DFT results

1. BaGa2Te4 in I422: DFT-r2SCAN ε_elec from r2SCAN 7.73